{"compound": "LiLuNiPb", "space_group": "F-43m", "system": "+0.5% (001) biaxial strain", "method": "HSE06", "remark": "doubtful", "electron effective mass m* [m_e]": 0.48}
{"compound": "ScGaB2O6", "space_group": "R-3", "method": "MS2", "electron effective mass m* [m_e]": 1.67}
{"compound": "SnTeS4", "space_group": "P2/m", "system": "+4.5% shear strain between [100] and [010]", "method": "HSE06+D3", "electron effective mass m* [m_e]": 0.45}
{"compound": "C2H4N2S2", "space_group": "P21/c", "system": "at 2 GPa", "method": "r2SCAN+D4", "remark": "doubtful", "electron effective mass m* [m_e]": 1.47}
{"compound": "C5H4O3", "space_group": "P21/c", "system": "at 4 GPa", "method": "HSE06+D3", "remark": "doubtful", "electron effective mass m* [m_e]": 2.22}
{"compound": "NaScTe2", "space_group": "R-3m", "method": "PBEsol", "electron effective mass m* [m_e]": 0.56}
{"compound": "Cd4SnSe5", "space_group": "I-4", "method": "r2SCAN", "electron effective mass m* [m_e]": 1.93}
{"compound": "LaTlS2", "space_group": "R-3m", "method": "PBEsol+U", "electron effective mass m* [m_e]": 1.05}
{"compound": "NaLiNb2Se4", "space_group": "P-3m1", "method": "mBEEF", "electron effective mass m* [m_e]": 0.60}
{"compound": "RbLiH2Br2Cl2", "space_group": "C2", "system": "under uniaxial strain of +1.2% in the [010] direction", "method": "LDA", "electron effective mass m* [m_e]": 0.39}
{"compound": "BaSrCl4", "space_group": "P4/mmm", "system": "+2.4% biaxial strain in the (110) plane, other dimensions held", "method": "mBJ", "remark": "doubtful", "electron effective mass m* [m_e]": 1.05}
{"compound": "C13H11Br2N2Sb", "space_group": "Cm", "system": "+1.6% biaxial strain in the (001) plane", "method": "PBEsol", "remark": "doubtful", "electron effective mass m* [m_e]": 3.41}
{"compound": "AlLuO3", "space_group": "R-3c", "method": "r2SCAN", "electron effective mass m* [m_e]": 0.36}
{"compound": "montroydite (mercury(II) oxide)", "system": "under uniaxial strain of -2.4% in the [010] direction", "method": "rev-vdW-DF2", "remark": "doubtful: two programs disagree under rev-vdW-DF2", "electron effective mass m* [m_e]": 1.26}
{"compound": "La5AgSe8", "space_group": "I-4", "method": "PBEsol", "electron effective mass m* [m_e]": 0.66}
{"compound": "SnGe3Se3Te", "space_group": "Pm", "system": "under +1.12% shear between [010] and [100]", "method": "LDA", "remark": "doubtful: the gap is so narrow that the bands may be inverted", "electron effective mass m* [m_e]": 0.18}
{"compound": "C8H8O2S2", "space_group": "P-1", "method": "r2SCAN+D3(BJ)", "electron effective mass m* [m_e]": 3.21}
{"compound": "K2H4CoTe2O10", "space_group": "P-1", "method": "N12", "electron effective mass m* [m_e]": 1.49}
{"compound": "SnSi2O6", "space_group": "C222", "system": "-2.4% biaxial strain in the (001) plane", "method": "PBEsol", "electron effective mass m* [m_e]": 0.62}
{"compound": "In2GaSe2S", "space_group": "P3m1", "system": "at a pressure of 1.5 GPa", "method": "r2SCAN+D3(BJ)", "electron effective mass m* [m_e]": 0.13}
{"compound": "WMoO6", "system": "two-dimensional structure, +0.8% in-plane biaxial strain", "method": "HSE12s", "electron effective mass m* [m_e]": 0.58}
{"compound": "chrysene (C18H12)", "system": "at a pressure of 1 GPa", "method": "LDA", "electron effective mass m* [m_e]": 1.15}
{"compound": "Nb2Co2SiGe", "space_group": "P-4m2", "system": "under uniaxial strain of +2.4% in the [001] direction", "method": "HSE06", "remark": "doubtful", "electron effective mass m* [m_e]": 1.37}
{"compound": "C3H9ClSi", "space_group": "P21/m", "system": "under +5.4% shear between [001] and [010]", "method": "r2SCAN+D3(BJ)", "electron effective mass m* [m_e]": 0.54}